Simulation summary

When trigonal tantalum tungsten carbide Ta₃W₃C₄ (P3m1, #156) is calculated with DFT-PBE, the ρ is 15.32 g/cm3, the nearest-neighbor distance averaged over all atoms is 2.165 Å, the length of lattice vector a is 3.116 Å, the c is 29.46 Å and the W-site bond distance averaged over the first neighbor shell is 2.178 Å. When tetragonal strontium hafnium tin oxide Sr₂HfSnO₆ (P4/mmm, #123) is calculated with DFT-PBEsol, the ρ is 6.950 g/cm3, the nearest-neighbor distance averaged over all atoms is 2.202 Å, the length of lattice vector a is 4.090 Å, the c is 8.121 Å and the mean distance d_avg of the 6 nearest atoms from the Hf site is 2.043 Å. When scheelite-type calcium tungstate is calculated with DFT-r2SCAN, the ρ is 6.089 g/cm3, the nearest-neighbor distance averaged over all atoms is 1.906 Å, the length of lattice vector a is 5.258 Å, the c is 11.36 Å and the mean distance d_avg of the 8 nearest atoms from the Ca site is 2.457 Å. In experiments on it, the density is 6 g/cm³ (scheelite, specific gravity) and a = 5.242, c = 11.372 Å (scheelite, 298 K, X-ray diffraction). When Tl4AgScH8 (Cmmm) is calculated with DFT-PBE, the ρ is 6.679 g/cm3, the nearest-neighbor distance averaged over all atoms is 2.082 Å, the length of lattice vector a is 7.309 Å, the unit-cell edge length b is 8.456 Å, the c is 7.871 Å and the mean distance d_avg of the 4 nearest atoms from the Sc site is 1.982 Å. We ran DFT-PBE on Ca2PbH6 (P-3m1) and found that its ρ is 3.859 g/cm3, its nearest-neighbor distance averaged over all atoms is 2.358 Å, its length of lattice vector a is 3.910 Å, its c is 9.536 Å and its H-site bond distance averaged over the first neighbor shell is 2.585 Å. We ran PBE+D3(BJ) on monoclinic ordered Hf₀.₅Zr₀.₅Se₂ (C2/m, #12) and found that its ρ is 6.690 g/cm3, its nearest-neighbor distance averaged over all atoms is 2.671 Å, its length of lattice vector a is 13.71 Å, its unit-cell edge length b is 3.724 Å, its c is 6.449 Å and its lattice parameter β (conventional cell) is 118.0 deg. When tetragonal Li₂Be₂CSe (P4mm, #99) is calculated with PBE+D3(BJ), the ρ is 3.178 g/cm3, the nearest-neighbor distance averaged over all atoms is 2.085 Å, the length of lattice vector a is 3.325 Å, the c is 5.809 Å and the mean distance d_avg of the 13 nearest atoms from the Se site is 2.734 Å. We ran DFT-PBEsol on orthorhombic hafnium tantalum titanium oxide Hf₂TaTiO₈ (Pmm2, #25) and found that its ρ is 9.412 g/cm3, its nearest-neighbor distance averaged over all atoms is 2.011 Å, its length of lattice vector a is 3.511 Å, its unit-cell edge length b is 3.517 Å, its c is 10.20 Å and its mean distance d_avg of the 4 nearest atoms from the Ta site is 1.993 Å. We ran DFT-r2SCAN on rhombohedral TiVCSi (R3m, #160) and found that its ρ is 4.720 g/cm3, its nearest-neighbor distance averaged over all atoms is 2.192 Å, its length of lattice vector a is 2.966 Å, its c is 19.24 Å and its mean distance d_avg of the 3 nearest atoms from the Ti site is 2.085 Å. We ran DFT-PBE on hexagonal calcium sulfide (P6₃/mmc, #194) and found that its ρ is 2.118 g/cm3, its nearest-neighbor distance averaged over all atoms is 2.776 Å, its length of lattice vector a is 4.809 Å, its c is 5.648 Å and its closest interatomic contact involving calcium is 2.776 Å. Experiment gives CaS (oldhamite, Fm-3m) a density of 2.56 g/cm³. We ran DFT-r2SCAN on monoclinic Ta₃BiN₄O₄ (Cm, #8) and found that its ρ is 8.471 g/cm3, its nearest-neighbor distance averaged over all atoms is 1.959 Å, its length of lattice vector a is 13.39 Å, its unit-cell edge length b is 3.850 Å, its c is 6.946 Å and its lattice parameter β (conventional cell) is 107.4 deg. When cubic perovskite strontium cobaltite (-0.5% (001) biaxial strain) is calculated with DFT-PBEsol, the ρ is 6.004 g/cm3, the nearest-neighbor distance averaged over all atoms is 2.041 Å, the minimum first-shell distance around Sr is 2.660 Å, the longest Sr–neighbour distance in the first coordination sphere is 2.674 Å and the out-of-plane strain ε⊥ for the (001) orientation is 0.540 %. As measured, unstrained SrCoO3 (perovskite, Pm-3m) has a density of 5.605 g/cm³ (from unit-cell volume). When rhombohedral zinc gallium carbide Zn₂Ga₂C₃ (R3m, #160) is calculated with DFT-PBEsol, the ρ is 5.972 g/cm3, the nearest-neighbor distance averaged over all atoms is 2.007 Å, the length of lattice vector a is 3.367 Å, the c is 26.02 Å and the mean distance d_avg of the 4 nearest atoms from the Ga site is 2.072 Å. When Hg2SeTe (C2/m) is calculated with DFT-PBEsol, the ρ is 9.961 g/cm3, the nearest-neighbor distance averaged over all atoms is 2.798 Å, the length of lattice vector a is 13.78 Å, the unit-cell edge length b is 4.116 Å, the c is 7.264 Å and the lattice parameter β (conventional cell) is 100.3 deg. When cubic magnesium manganese oxide Mg₃MnO₄ (Pm-3m, #221) (-2% (001) biaxial strain) is calculated with DFT-PBEsol, the ρ is 4.212 g/cm3, the nearest-neighbor distance averaged over all atoms is 2.088 Å, the minimum first-shell distance around Mg is 2.088 Å, the longest Mg–neighbour distance in the first coordination sphere is 2.168 Å and the out-of-plane strain ε⊥ for the (001) orientation is 1.715 %. When monoclinic magnesium cobalt oxide Mg₃Co₅O₈ (Pm, #6) is calculated with DFT-PBEsol (remark: not the ground state), the ρ is 4.622 g/cm3, the nearest-neighbor distance averaged over all atoms is 1.920 Å, the length of lattice vector a is 7.473 Å, the unit-cell edge length b is 3.180 Å, the c is 7.547 Å and the lattice parameter β (conventional cell) is 96.84 deg.